- cyclo[C(CH2CH3)CH2CH2CH2CH] adsorbed on Al/Co-terminated CoAl(110): detailed balance with unit sticking on r2SCAN+rVV10//rev-vdW-DF2 (remark: the same calculation in rev-vdW-DF2 missed its lab check on binding energies; the slab's lower magnetic state isn't used) log10 k_des(200 °C) in s⁻¹ 4.2, log10 k_des(300 °C) in s⁻¹ 6.6, log10 k_des(400 °C) in s⁻¹ 8.3
- cubic yttria [#206], oxygen vacancy, charge -1, spin 1/2, about C1 symmetry, nucleus: Y with 5 O at 2.25 to 2.37 Å, with the most spin: PBEsol on HSE06 geometries N↑ − N↓ in the atom's Voronoi cell 0.234 electrons
- single gas-phase pair of neutral Al and Nb atoms, lowest electronic state found, relative to the separate atoms: scalar-relativistic PBE0 (remark: not checked against measurements) interaction potential at an internuclear distance of 0.2 Å 9906.6 eV, interaction potential at an internuclear distance of 0.25 Å 6089.9 eV, interaction potential at an internuclear distance of 0.3 Å 3966.3 eV, interaction potential at an internuclear distance of 0.35 Å 2727.2 eV, interaction potential at an internuclear distance of 0.4 Å 1961.4 eV, interaction potential at an internuclear distance of 0.45 Å 1444.3 eV
- interstitial F in amorphous In-Ga-Zn oxide (In:Ga:Zn = 5:1:6), at a site where it rests at charge -1 as a fluoride ion, with F bonded to Zn at 1.98 Å, In at 2.14 Å, Zn at 2.29 Å, Fermi level at the conduction band minimum, against ½F2: HSE06 (relaxed in HSE06) (remark: a learned potential made the glass; not checked against measurements; one site in one model) formation energy of the defect in the -1 charge state -3.44 eV
- amorphous In-Ga-Zn-O (In:Ga:Zn = 1:3:2), O atom (neighbours Ga at 1.85 Å (which has 3 O), Zn at 1.91 Å (5 O), Ga at 2.15 Å (5 O), In at 2.28 Å (6 O); 3.18 Å from the defect) at an O vacancy holding one H (charge 0; as H on metal; the missing O was bonded to 2 Ga and 1 Zn; nearest metals Ga at 1.8 Å, Ga at 1.9 Å, Zn at 2.6 Å, Ga at 3.5 Å and Zn at 3.6 Å): HSE06 on r2SCAN geometries (remark: not checked against measurements; a learned potential made the glass; this form is never the stable one in HSE06) Fermi contact coupling A_iso of ¹⁷O -49.1 MHz, oxygen-17 principal hyperfine parameter A of smallest magnitude -38.9 MHz, ¹⁷O HFC tensor principal value of intermediate magnitude -39.4 MHz, largest-magnitude principal value of the ¹⁷O hyperfine tensor -69.0 MHz
- suspended 8-cation-layer-thick TiO2 membrane cut parallel to the (100) plane of anatase (I41/amd), 2×1 cell, with 7 H2O taken up on each face per 72 Å² cell: r2SCAN+rVV10 (remark: not checked against measurements) surface stress f along the 7.55 Å cell axis (f > 0 for tension) 0.92 N/m, surface stress σ_s perpendicular to the 7.55 Å cell vector (negative if compressive) 0.98 N/m, absolute in-plane shear surface stress parallel to the 7.55 Å cell edge 0.00 N/m
- amorphous SiO2 with 4.1 OH/nm², reaction O-H* + SiMe3(OMe) → O-SiMe2(OMe)* + CH4 (first ligand exchange), 1.45 nm² cell: r2SCAN+rVV10 (remark: not checked against measurements; one patch of a glass that a learned potential made; the reference surface relaxed to a lower form) precursor-state adsorption energy before reaction (negative = bound) -1.02 eV, E(separated products) − E(separated reactants) -1.64 eV, E(separated products, best site found) − E(separated reactants) -2.09 eV, ΔE_rxn from the separated reactants to the adsorbed products, prior to desorption -1.89 eV, desorption energy E_des (gaseous product) 0.25 eV
- B2 RhTi, r2SCAN structure: r²SCAN (remark: the lattice has imaginary phonons at 295 K in one or more functionals) mean Fermi velocity v_F 4.22 ×10⁵ m/s
- freestanding ZrO2 membrane with (101) faces and 8 cation layers, derived from the polar oIII polymorph (Pca2_1), polar axis c, at -1.5% biaxial strain, with 1 × (OH⁻ added on the positive face and H⁺ added on the negative face) per 36 Å² cell: PBEsol on r2SCAN+rVV10 geometries (remark: not checked against measurements) surface energy per unit area (mean of both faces, relative to the equally strained crystal and free H2O at 0 K) 1.09 J/m², energy relative to the bulk monoclinic (P21/c) phase without strain and free H2O at 0 K 370.8 meV per cation, relative energy of the identically strained bulk counterpart (unstrained monoclinic P21/c bulk taken as zero) 64.1 meV per cation
- CH3F(ads) on NiSi(111) with Ni/Si termination: RPBE//rev-vdW-DF2 (remark: the same calculation in rev-vdW-DF2 missed its lab check) adsorption energy E_ads (negative = bound) 0.08 eV, formation energy w.r.t. CH4(g) + HF(g) + H2(g) 1.29 eV
- the reaction SiI3OC(CH3)(CHC(CH3)(O))* → acac* + SiI3* on Si-terminated CoSi2(111), acac: acetylacetonate: harmonic transition-state theory on rev-vdW-DF2 (remark: this method missed its lab check on barriers; a lower, chelated state may have been missed; only an estimate, as no saddle converged) log10 of the forward rate coefficient in s⁻¹ at 200 °C 7.7, log10 of the forward rate coefficient in s⁻¹ at 300 °C 8.8, log10 of the forward rate coefficient in s⁻¹ at 400 °C 9.6
- TiN(111), with a full layer of O in the places of the next N, and H on one O in three, C atom (in C2H8N, which has no bond to the surface; bonded to 3 H and N; one of 2 alike) of reacted HNMe2 (turned into C2H8N (with H from the slab, with no bond to the surface)), coverage 1.08 per nm²: PBEsol ΔSCF on r2SCAN+rVV10 geometries (remark: not checked against measurements; an idealized termination; other products may be lower; the hole is probably overscreened in this small cell; a charge-transfer final state, so the main line may lie higher) core-level C 1s binding-energy shift (relative to C bonded to 3 H and N in gaseous HNMe2, after adding the adsorbate-free surface's work function) -0.20 eV
- amorphous In-Ga-Zn oxide (In:Ga:Zn = 1:3:6), O atom (of a hydroxyl; neighbours Zn at 1.98 Å (which has 4 O), In at 2.13 Å (5 O); H at 0.970 Å; 0.97 Å from the defect) at an O vacancy holding two H (charge +2; as one H on metal and a hydroxyl; the missing O was bonded to 1 Ga and 3 Zn; nearest metals Ga at 1.8 Å, Zn at 2.1 Å, Zn at 2.3 Å, Zn at 2.8 Å and Zn at 3.3 Å): LAK ΔSCF on r2SCAN geometries (remark: a learned potential made the glass; the structure isn't a minimum in HSE06; without the cell's charged background, about 0.2 eV higher per unit of positive charge) ΔE_B(O 1s) with respect to the pristine-film O average 1.32 eV
- (0001)-oriented β-Si3N4 with a mixed surface termination of F (6.0 per nm²) and NH (6.0 per nm²), ligand transfer F* + Al(CH3)3 → CH3* + AlF(CH3)2, which hands CH3 to a top Si atom (originally bonded to 3 N and 1 F), 1.50 nm² cell: transition-state theory on ωB97M-V//r2SCAN+rVV10 with a CCSD(T) cluster correction (remark: r2SCAN+rVV10 missed its lab check on barriers; a higher saddle may lie on the way) log10 of the rate in s⁻¹ at which a free site reacts over the barrier with the gas at 1 Torr, 150 °C -12.4, log10 of the rate in s⁻¹ at which a free site reacts over the barrier with the gas at 1 Torr, 250 °C -10.3, log10 of the rate in s⁻¹ at which a free site reacts over the barrier with the gas at 1 Torr, 350 °C -8.9, log10 of the rate constant (s⁻¹) from the adsorbed state at 150 °C -7.6, log10 of the rate constant (s⁻¹) from the adsorbed state at 250 °C -4.0, log10 of the rate constant (s⁻¹) from the adsorbed state at 350 °C -1.6
- cleavage of the Si–C bond in Si(OSiH3)3-CH3, a molecular model of low-k organosilicate glass, by the F⁻ ion in water, 3 further explicit waters, etchant at 1 mol/L, associative path: LC-ωPBE-D3(BJ)/SMD//B3LYP-D4 (remark: this method missed its lab check; B3LYP-D4 and ωB97M-V disagree, so the saddle may be misplaced) Gibbs energy of activation at 25 °C taken as the largest increase from the reactants or any preceding minimum 199.8 kJ mol⁻¹, base-10 logarithm of the per-bond Eyring rate in s⁻¹ at 25 °C and an etchant concentration of 1 mol L⁻¹ -22.2
- amorphous SrTiO3, reaction Sr-O + H2O → Sr-OH + H-O of one molecule with one Sr-O bond, at one 2.76 Å bond picked for a low transition state, with the attacked Sr bonded to 7 O, and the leaving O to 2 Ti and 2 Sr at angles of 93°, 95° and 135° to the bond, with the molecule beside it, before it reacts: r2SCAN+rVV10 (remark: a learned potential made the glass; other bonds change too) Sr(attacked)–O(leaving) distance 2.74 Å, r(Sr_attacked–O_molecule) 2.94 Å, distance of the transferred hydrogen atom from the molecule's oxygen atom 0.99 Å, internuclear distance r from the migrating H to the leaving-group O 1.89 Å
- water-induced Si-C bond scission in the Si(OH)3-CH2SiH3 cluster model of SiC or SiCO in aqueous solution, 2 further explicit waters, in pure water, an alternative to the lowest path found, associative path: ωB97M-V/SMD//B3LYP-D4 (remark: this method missed its lab check) Gibbs energy of activation at 25 °C taken as the largest increase from the reactants or any preceding minimum 192.4 kJ mol⁻¹
- single gas-phase pair of neutral Zr and Cd atoms, lowest electronic state found, positive if the Cd end is positive: scalar-relativistic r2SCAN dipole moment at a separation of 2.2 Å -1.15 D, dipole moment at a separation of 2.4 Å -0.81 D, dipole moment at a separation of 2.6 Å -0.66 D, dipole moment at a separation of 2.8 Å -0.60 D
- Si2N2O [Cmc21], O on N's site next to a vacancy of Si, charge -2, spin 1/2, about C1 symmetry, nucleus: N with 2 Si at 1.63 to 1.64 Å, 2.93 Å from the atom with the most spin: r2SCAN on HSE06 geometries ¹⁴N quadrupole coupling constant e²qQ/h -1.17 MHz, N↑ − N↓ in the atom's Voronoi cell 0.069 electrons
- clean Ge(111)-(2×2) with adatoms, reaction PH3(g) → PH2* + H* (dissociative adsorption; PH2 goes to the Ge rest atom and H to the Ge adatom) at an adatom and the nearest rest atom (bare Ge and bare Ge), 1.66 nm² cell: RPBE//r2SCAN+rVV10 (remark: not checked against measurements) precursor-state adsorption energy before reaction (negative = bound) 0.33 eV, overall reaction energy, from the separated reactants to the product -0.27 eV
- clean GaN(10-10), strained by −3.0% in its plane, reaction NH3(g) → NH2* + H* (dissociative adsorption; NH2 goes to the Ga atom and H to the N atom) at two bonded surface atoms (bare Ga and bare N), 1.24 nm² cell: r2SCAN+rVV10 (remark: this method missed its lab check on barriers) activation barrier from the adsorbed state 0.93 eV, E_TS relative to separated reactants -0.83 eV, barrier for the reverse reaction 1.70 eV
- gas-phase reaction Ti(OEt)4 + SiH4 → TiH(OEt)3 + SiH3(OEt): CCSD(T)//PBE0-D3(BJ) (remark: not checked against measurements) molar enthalpy of reaction, Δ_rH_m, at 298 K 65.3 kJ mol⁻¹
- 4H-silicon carbide, silver incorporated on the silicon sublattice, 4H polytype, hexagonal (h) Si site, neutral, 3 unpaired electrons: HSE06 (partly with r2SCAN force constants) + T-matrix (remark: not checked against measurements; leaves out scattering by the defect's spin or reorientation; from a small supercell, whose images affect the defect strongly) phonon frequency at the scattering resonance 3.8 THz
- intact N2 molecule in the interstitial space of amorphous In–Ga–Zn oxide (In/Ga/Zn = 2/1/2), at a site beside a void where it rests at charge 0 as an N2 molecule, with N bonded to no metal, and N bonded to no metal, Fermi level at the conduction band minimum, against N2 gas: r²SCAN (remark: a learned potential made the glass; not checked against measurements; without dispersion; one site in one model) formation energy of the defect in the 0 charge state 0.77 eV
- amorphous In-Ga-Zn-O (In:Ga:Zn = 3:1:1), O atom (bonded to 2 In, 1 Ga and 1 Zn; 2.84 Å from the defect) at interstitial H (charge -1; as H on metal; nearest metals In at 1.8 Å, Ga at 1.9 Å, In at 2.8 Å, In at 3.0 Å and In at 3.2 Å): r²SCAN (remark: such values missed their lab check; a learned potential made the glass; usually not the lowest form at this charge) C_Q(¹⁷O) -2.35 MHz, EFG tensor asymmetry 0.49
- tungsten [#229], free-standing [110] NW (diameter 0.43 nm), 4 atoms per repeat: PBEsol on rescaled r2SCAN geometries (remark: this method missed its lab check on elements' work functions) work function 3.80 eV
- surface decomposition of HCN* to CN* + H* on the Si termination of tetragonal-phase MoSi2(112): RPBE//rev-vdW-DF2 (remark: not checked against measurements; the surface itself rearranges) surface reaction energy ΔE, each adsorbate in its own cell -0.28 eV
- gaseous RuO2, name: ruthenium dioxide: binary-encounter-Bethe (BEB) theory on Hartree-Fock orbitals with an ωB97M-V threshold (remark: not checked against measurements; its ionization threshold is unsure; Hartree-Fock's electronic state may differ from DFT's) 100 eV total electron ionisation (EI) cross-section 7.18 Å², 200 eV total electron ionisation (EI) cross-section 6.22 Å², 500 eV total electron ionisation (EI) cross-section 3.94 Å², 1000 eV total electron ionisation (EI) cross-section 2.46 Å²
- the gas-phase reaction MoCp(allyl)(CO)2 → MoCp(allyl)(CO) + CO: a collision-limit estimate on ωB97M-V//PBE0-D3(BJ) (remark: not checked against measurements; a ground state's spin is unsure) maximum possible log10 k∞ at 200 °C, k∞ in s⁻¹ -2.1, maximum possible log10 k∞ at 300 °C, k∞ in s⁻¹ 1.5, maximum possible log10 k∞ at 400 °C, k∞ in s⁻¹ 4.0
- reaction Mo((CH3)3CN)2(C2H4)Cl* → Mo((CH3)3CN)2Cl* + C2H4* on Mo(110): rev-vdW-DF2 stretched Mo-C bond length in the TS geometry (bond breaking) 3.18 Å, rigid-slab imaginary frequency at the first-order saddle point, given as a positive number 247 cm-1, net adsorbate charge at the transition state from Bader analysis -1.96 e, ZPVE correction to the forward barrier height -0.03 eV
- low-density a-InGaZnO4 (ρ = 5.53 g/cm³), O atom (bonded to 1 In, 1 Ga and 1 Zn; 3.09 Å from the defect) at interstitial H (charge +1; as a hydroxyl; nearest metals Ga at 2.3 Å, Zn at 2.6 Å, Zn at 2.9 Å, Zn at 3.6 Å and Zn at 3.6 Å): r²SCAN (remark: not checked against measurements; a learned potential made the glass; includes a lasting rearrangement of the glass; without the cell's charged background, about 0.2 eV higher per unit of positive charge; with the core hole its sign may differ) ΔE_B(O 1s, initial state) with respect to the pristine-film O average -0.53 eV, O 1s binding energy shift in the initial-state approximation, relative to the same atom without the defect -0.06 eV
- gas-phase EI fragmentation pathway AsCl2Br + e⁻ → AsCl2 + Br⁺ + 2e⁻: B2GP-PLYP-D3(BJ)//ωB97X-D3(BJ) (remark: not checked against measurements) thermochemical threshold E_th(0 K) 14.23 eV